Computed values

compound  case  theory  remark  initial-state O 1s binding-energy shift (relative to its element's mean in the defect-free film) [eV]  initial-state O 1s binding-energy shift (relative to the same atom without the defect) [eV]
low-density non-crystalline InGaZnO4 (mass density 5.24 g/cm³)  O atom (bonded to 1 In and 3 Zn; to 2 In and 2 Zn without the defect; 3.93 Å from the defect) at an O vacancy (charge +2; the missing O was bonded to 1 In, 1 Ga and 1 Zn; nearest metals In at 2.2 Å, Zn at 2.2 Å, Ga at 2.8 Å, Zn at 3.1 Å and In at 3.5 Å)  r²SCAN  not checked against measurements; a learned potential made the glass; includes a lasting rearrangement of the glass; without the cell's charged background, about 0.2 eV higher per unit of positive charge; with the core hole its sign may differ  -0.27  -0.14